Simulation summary

Compound & Space group & Case & Method & ΔM_tot [Bohr magnetons] \\
\hline
orthorhombic CaTiO3 & Pnma & neutral Ca vacancy, Ca-rich & DFT (r2SCAN) & 0.0 \\